an O vacancy with added 2 H near the interface of amorphous La2O3 on amorphous SiO2, 1.6 Å into the amorphous SiO2 from interface 1 / HSE06 (remark: one site in one model; a metastable level; the passivant doesn't stay bonded at the defect; the defect moves or rebonds away from this site; an unsure charge correction; its depth differs with its charge; this method missed its lab check) / (+4/+2) charge transition level above the a-La$_{2}$O$_{3}$ VBM 3.21 eV